* Sr6YMn(BO3)6 (P-1, #2): r2SCAN+U total magnetic moment per atom 0.12 μ_B/atom
* Ba3Lu4O9 (R3, #146), neutral missing Ba atom, under Ba-rich growth conditions, 3a site at x = 0, y = 0, z = 0.58: r²SCAN unrelaxed formation energy E_f 9.23 eV, total moment difference (final − initial) 1.8 μB
* tetragonal Gd2Mo3O12, (001)-oriented surface, outermost layer O, subsurface Mo, from the bulk band edges: HSE ionization potential 9.90 eV
* La4Bi2S9 (Pnma, #62), (001)-oriented surface, outermost layer S, subsurface Bi: r2SCAN+rVV10 γ_surf 0.80 J/m2
* Ca0.267Sc0.733Si (Cmcm, #63), chemically disordered alloy: r²SCAN energy of mixing 65.7 meV/atom, regular solution parameter Ω 0.672 eV per shared site, mass per unit volume 3.08 g/cm^3, relative excess volume V^E/V_Vegard -0.6 %
* α-La2S3, Hf incorporated on the La sublattice, Wyckoff 4c, x = 0.26, y = 0.25, z = 0.96, in the chemical potential limit that most favors the defect: r2SCAN+rVV10 with HSE06 band edges formation energy with the Fermi level at midgap -0.36 eV
* half-Heusler HoPdBi, missing Ho atom: r2SCAN with HSE06 band edges (remark: 4f levels left out) (0/1-) acceptor level above the valence band 0.01 eV, (0/1-) acceptor level below the conduction band 0.13 eV, (1-/2-) double acceptor level above the valence band 0.03 eV, (1-/2-) double acceptor level below the conduction band 0.11 eV, (2-/3-) triple acceptor level above the valence band 0.07 eV, (2-/3-) triple acceptor level below the conduction band 0.07 eV
* Cd2SiAs4 (Pnma, #62), missing Cd atom: r2SCAN with HSE06 band edges (remark: further charges may be stable) (0/1-) acceptor level above the valence band 0.02 eV, (0/1-) acceptor level below the conduction band 0.75 eV, (1-/2-) double acceptor level above the valence band 0.08 eV, (1-/2-) double acceptor level below the conduction band 0.69 eV